DFT results

| Formula | Space group | Functional | Heat of formation [eV per atom] | lab value |
|---|---|---|---|---|
| zirconium zinc silicide Zr$_{4}$ZnSi | P4/mcc | DFT (r2SCAN) | -0.50 | - |
| In$_{2}$TeSe$_{2}$ | Cc | DFT (r2SCAN) | -0.60 | - |
| lutetium oxide Lu$_{2}$O$_{3}$ | Ia$\bar{3}$ | hybrid DFT (HSE06) | -3.68 | formation enthalpy = -1878.2 kJ/mol, or -3.8932 eV/atom (cubic, 298 K) |
| V$_{3}$CrIr$_{4}$ intermetallic | Cmmm | DFT (r2SCAN) | -0.49 | - |
| Ni$_{3}$Al$_{7}$ intermetallic | Im$\bar{3}$m | DFT (r2SCAN) | -0.46 | - |
| CuGeSbTe | R3m | r2SCAN+rVV10 | -0.02 | - |
| titanium gallium nitride Ti$_{6}$Ga$_{2}$N | P$\bar{3}$m1 | DFT (r2SCAN) | -0.78 | - |
| Os3AlSi2 | P4/mmm | DFT (r2SCAN) | -0.43 | - |